First-principles data

A complex of a tungsten substitutional on hafnium and an aluminum substitutional on hafnium in monoclinic HfO2 (most stable configuration of each charge state) was studied in HSE (remark: not checked against measurements), where its relaxation volume (charge -1, Fermi level at the valence band top) equals -7.4 Å³ and its relaxation volume (charge -1, Fermi level at the conduction band bottom) equals -7.5 Å³.